Simulation summary

With PBE0-D3(BJ)//ωB97X-D3(BJ), we obtain for the dipolar dissociation (DD) channel e⁻ + ScOF → O⁻ + [ScF]⁺ + e⁻ (gas phase) (remark: not checked against measurements) a thermochemical threshold energy at 0 K of 11.69 eV.

Calculations on fluorinated monoclinic ZrO₂(001), with 7.5 bridging F per nm², after adsorbing 1.9 HF per nm² (in-plane supercell area: 1.07 nm2) with r2SCAN+rVV10 (remark: from a provisional projection) yield a mean ICOHP of the intact back bonds to F, O before the modification (surface Zr bonded to 1 F of the added atoms) of -4.61 eV and a mean ICOHP of the intact back bonds to F, O after the modification (surface Zr bonded to 1 F of the added atoms) of -3.79 eV.

With r2SCAN on r2SCAN+rVV10 geometries, we obtain for an F atom (in F5Mo; bonded to Mo, and to 2 Co of the surface; one of 2 alike) of the adsorbed product of the step MoF6 → MoF5* + F* on adsorbate-free Co (0001) facet (adsorbed at an areal density of 1.19/nm²) (remark: the product may have lower forms) a Bader charge of F (ground state) of -0.71 e, a Bader charge of F (with the core hole, counting its charge) of -0.06 e and an adsorbate's gain of Bader electrons with the core hole (which overstates the charge transfer) of 0.56.

Calculations on Al-for-Hf substitution in a monoclinic HfO₂(001) stack with Ti₃AlC(001) electrodes on both sides (2.8 Å from the outermost electrode plane at interface 1, site bonded to 6 O, 7.5×10¹³ cm⁻²) with r2SCAN (remark: one site in one model) yield a number of Bader electrons that the electrode gains from the defect of -0.11, a length of the Al atom's shortest bond, to O of 1.77 Å and a Bader charge of the Al atom of 2.58 e.

With HSE06, we obtain for Ni on a lattice site in c-elemental silicon (charge +1, spin 1/2, about C3v symmetry, nucleus: Ni with 4 Si at 2.28 to 2.29 Å, part of the defect and with the most spin) (remark: sensitive to the k-mesh) a net spin on the atom (in its Voronoi cell) of 0.338 electrons, a net s spin on the atom (in its PAW sphere) of 0.001 electrons, a net p spin on the atom (in its PAW sphere) of 0.041 electrons and a net d spin on the atom (in its PAW sphere) of 0.193 electrons.

Calculations on AuCd-type IrMo (r2SCAN-optimized geometry with lattice parameters b < a < c) with LAK + Boltzmann transport with a constant mean free path (remark: the same calculation in r2SCAN missed its lab check) yield an apparent carrier density from the size of the mean Hall coefficient at 295 K of 4.56 ×10²² cm⁻³ and a Hall mobility at 295 K per nm of mean free path of 1.98 cm²/(V s).

Calculations on the hcp Ru(0001) / 3.5 O atoms per nm² / hcp Ru(0001) junction (listed from the bottom up, close-packed rows parallel) with PBEsol (remark: the same calculation in r2SCAN missed its lab check; an idealized interface; the parted faces rebuild) yield a work of separation (at the weakest cut) of 4.63 J/m².

With r2SCAN on r2SCAN+rVV10 geometries, we obtain for the fluorinated monoclinic HfO₂(001) surface with 7.6 bridging F atoms per nm² (remark: one of several forms of this termination; the surface is metastable, as it has a lower form) an electronic dielectric constant (in the middle of a thin slab, along its normal) of 4.3.

With ωB97M-V//ωB97X-D3(BJ), we obtain for the unimolecular decomposition of the isolated TiF(NH₂) cation to TiF + NH₂⁺ (remark: not checked against measurements) a dissociation energy at 0 K of 8.12 eV.

With detailed balance with unit sticking on r2SCAN+rVV10//rev-vdW-DF2, we obtain for TaBr₄ adsorbed on the N termination of epsilon-TaN(101̄1) (remark: the same calculation in rev-vdW-DF2 missed its lab check on binding energies; some starts fell apart, so it may be short-lived) a log10 of the desorption rate constant in s⁻¹ (200 °C) of -41.5, a log10 of the desorption rate constant in s⁻¹ (300 °C) of -31.1 and a log10 of the desorption rate constant in s⁻¹ (400 °C) of -23.8.

Calculations on MoCl5 adsorbed on a full inhibitor layer of ethanethiol (bound by EtSH → C2H5S* + ½ H2; 6.1 per nm²), less one molecule per cell, on bare (110) face of tungsten (1.48 nm² periodic slab model) with r2SCAN+rVV10 (remark: the inhibitors move aside, over an unknown barrier) yield a shortest distance from the molecule's Mo to the surface's W of 2.68 Å, a shortest distance from the molecule's Cl to the surface's W of 2.44 Å, a height of the precursor's Mo above the undisturbed layer's top heavy atom of -2.4 Å and a net Bader charge of the adsorbed molecule of -1.94 e.

Calculations on H diffusion toward the bulk at the Mo(110) surface (1.8 × 10¹⁴ H atoms/cm², from the preferred adsorption site to the preferred site up to 2.15 Å below the surface) with rev-vdW-DF2 yield an overall barrier (without zero-point energy) of 1.46 eV, a zero-point correction to the barrier of 0.02 eV and a rate prefactor (300 °C) of 8.9e+12 s⁻¹.

With r2SCAN, we obtain for a Zn atom (bonded to 4 O at 1.98 to 2.00 Å) in a-In-Zn-O (cation ratio In:Zn = 1:1) (undefected host, quenched structure no. 4) (remark: such values missed their lab check; a learned potential made the glass) a quadrupole coupling C_Q of ⁶⁷Zn of -10.5 MHz and a field-gradient asymmetry η of 0.79.

With r2SCAN, we obtain for a Ga atom (bonded to 4 O at 1.83 to 1.89 Å) (the 2nd highest in coupling of 3 such) in a-In-Ga-O (cation ratio In:Ga = 1:5) (undefected host, quenched structure no. 1) (remark: such values missed their lab check; a learned potential made the glass) a quadrupole coupling C_Q of ⁷¹Ga of 9.1 MHz and a field-gradient asymmetry η of 0.82.

Calculations on a single Mo adatom on Ta(110) with 0.25 ML Ir substituted into the top layer with transition-state theory on PBEsol with r2SCAN+rVV10's prefactor (remark: not checked against measurements; the added element's arrangement is assumed; the prefactor is assumed, and may be tenfold off) yield a rate per path of exchange with a surface atom (25 °C) of 1.9e-10 s⁻¹, a rate per path of exchange with a surface atom (100 °C) of 6.5e-06 s⁻¹, a rate per path of exchange with a surface atom (250 °C) of 0.96 s⁻¹ and a rate per path of exchange with a surface atom (400 °C) of 710 s⁻¹.

Calculations on an O atom (bonded to 2 In and 1 Ga; 2.72 Å from the defect) at an O vacancy holding one H (charge -1; as H on metal; the missing O was bonded to 2 Ga and 1 Zn; nearest metals Ga at 1.7 Å, Ga at 1.9 Å, Zn at 2.4 Å, Ga at 2.6 Å and Ga at 3.7 Å) in amorphous 2:1:1 indium-gallium-zinc oxide with r2SCAN (remark: such values missed their lab check; a learned potential made the glass; the structure isn't a minimum in HSE06; metals trap two of the electrons, and in HSE06 such forms are almost never as stable as charge +1) yield a quadrupole coupling C_Q of ¹⁷O of 4.99 MHz and a field-gradient asymmetry η of 0.20.